Calculated properties

According to rev-vdW-DF2, CH3 adsorbed on Al-terminated RuAl(100) precovered with 7.4 CH3 per nm² (slab cell with a surface area of 1.07 nm²) (remark: the layer rearranges into a higher form than its reference, and a lower one may exist) has a Bader net charge Q_ads of -0.71 e, an adsorption-induced work function change of 0.10 eV and a highest harmonic vibrational frequency of the adsorbate of 3034 1/cm.

At the transition-state theory on ωB97M-V//r2SCAN+rVV10 level, the reaction O-H* + HfCl4 → O-HfCl3* + HCl at a full inhibitor layer of bis(dimethylamino)dimethylsilane (bound by SiMe2(NMe2)2 + H* → SiC4H12N* + C2H7N; 2.1 per nm²) on non-crystalline SiO2 with 4.1 surface OH groups per square nanometer (lateral cell area 1.45 nm², under 10 Pa of gas) (remark: not checked against measurements; one patch of a glass that a learned potential made; the slab has a lower form; with estimated vibrations) shows a kB T² d ln k_des/dT for the gaseous product at 250 °C of 0.41 eV and a log10 of the desorption rate constant of the gaseous product in s⁻¹ at 250 °C of 11.6.

At the ωB97M-V//ωB97X-D3(BJ) level, gaseous C3H6 (name: propene) shows a cation relaxation energy (E_relaxed − E_neutral geometry) of -0.26 eV.

According to transition-state theory on HSE06-D3(BJ)//r2SCAN+rVV10, the reaction O-H* + AlMe2Cl → O-AlMeCl* + CH4 (first ligand exchange) on monoclinic ZrO2(001) with a bridging hydroxyl coverage of 7.5 OH/nm² (in-plane supercell area 1.07 nm²) (remark: r2SCAN+rVV10 missed its lab check on barriers) has a log10(k/s⁻¹) from the adsorbed state at 100 °C of 3.3, a log10(k/s⁻¹) from the adsorbed state at 200 °C of 5.3, a log10(k/s⁻¹) from the adsorbed state at 300 °C of 6.6 and a log10(k/s⁻¹) from the adsorbed state at 400 °C of 7.5.

At the RPBE//rev-vdW-DF2 level, the reaction cyclo[CCH2CH2CHCHCH2CH2CH]* → cyclo[CCH2CH2CHCHCHCH2CH]* + H* on Rh(211) shows an activation energy (Ea) relative to the adsorbed reactant state of 0.58 eV.

At the RPBE//r2SCAN+rVV10 level, the reaction OH(surface) + HBr(g) → Br(surface) + H2O(g) on hydroxylated bixbyite In2O3(111) (3.4 bridging OH nm⁻²) after exchange of 0.6 OH nm⁻² for Br (1.78 nm² slab cell) (remark: not checked against measurements) shows a mean differential reaction energy over the range from zero to this coverage of -1.04 eV.

At the CCSD(T)//ωB97X-D3(BJ) level, the gas-phase ion-pair formation e⁻ + Al(iPr) → Al⁺ + iPr⁻ + e⁻ (remark: not checked against measurements) shows a thermodynamic threshold energy at 0 K of 8.78 eV.

According to harmonic transition-state theory on RPBE//rev-vdW-DF2, the reaction Ti(N(CH3)2)3(Cp)* → Ti(N(CH3)2)3* + (Cp)* on Al-terminated Al3Ti(110) (remark: the barrier may be too low, as DFT didn't follow the whole path; DFT didn't follow the whole path; the reactant is unbound in this method, so this means little) has a log10(kf/s⁻¹) at 200 °C of 0.9, a log10(kf/s⁻¹) at 300 °C of 3.1 and a log10(kf/s⁻¹) at 400 °C of 4.6.